DFT results

crystal  symmetry  system  functional  remark  result
TaW  -  (100) film, about 8 Å thick, with Ti for the outermost Ta  DFT-LDA  -  density of states within about 0.2 eV of the Fermi level 1.175 states/eV per atom
Ni  Fm-3m  (001) surface, d_slab = 8.7 Å  DFT (PBE)  -  density of states within about 0.2 eV of the Fermi level 1.627 states/eV per atom; spin polarisation near the Fermi level -79.05 %; largest spin moment on one atom 0.758 μB
orthorhombic IrSi  -  (100) surface, d_slab = 11.1 Å  DFT (PBEsol)  -  density of states within about 0.2 eV of the Fermi level 0.601 states/eV per atom
WAs (tungsten arsenide)  I41md  (110) surface, d_slab = 7.1 Å  DFT-LDA  -  density of states within about 0.2 eV of the Fermi level 0.606 states/eV per atom
CeCo2Si2 (cerium cobalt silicide)  I4/mmm  -  r²SCAN+rVV10  doubtful  density of states within about 0.2 eV of the Fermi level 0.911 states/eV per atom
ordered Hf0.5Zr0.5N  P-6m2  (11-20) surface, d_slab = 6.3 Å  WC  -  density of states within about 0.2 eV of the Fermi level 0.569 states/eV per atom
1T-TaS2  P-3m1  sheet, 2 layers  r²SCAN+D3(BJ)  -  density of states within about 0.2 eV of the Fermi level 0.509 states/eV per atom
intermetallic NbRu2Al  P4/mmm  (110) surface, d_slab = 4.3 Å  MS2  -  density of states within about 0.2 eV of the Fermi level 0.847 states/eV per atom
HfSe2 (hafnium selenide)  P63/mmc  -  r2SCAN meta-GGA  doubtful  density of states within about 0.2 eV of the Fermi level 0.070 states/eV per atom
SnGeSe4  P2/m  -  vdW-DF-cx  doubtful  density of states within about 0.2 eV of the Fermi level 0.131 states/eV per atom
BeGeAs2  R3m  (11-20) surface, d_slab = 5.7 Å  WC  doubtful  density of states within about 0.2 eV of the Fermi level 0.264 states/eV per atom
LiBe2PbGe (lithium beryllium lead germanide)  P4/nmm  (100) surface, d_slab = 5.9 Å  DFT (PBE)  doubtful  density of states within about 0.2 eV of the Fermi level 0.322 states/eV per atom
CoNiSi4 (cobalt nickel silicide)  R-3m  -  rev-vdW-DF2  -  density of states within about 0.2 eV of the Fermi level 0.179 states/eV per atom
MoReS3Se  Pm  -  r²SCAN+D3(BJ)  -  density of states within about 0.2 eV of the Fermi level 0.496 states/eV per atom
1T-NbSe2  P-3m1  -  DFT (PBE)  -  density of states within about 0.2 eV of the Fermi level 0.549 states/eV per atom; mean Fermi velocity 5.116 10⁵ m/s
NbWS4 (niobium tungsten sulfide)  Pm  two-dimensional (2D) nanosheet, 2 layers thick  r2SCAN meta-GGA  -  density of states within about 0.2 eV of the Fermi level 0.438 states/eV per atom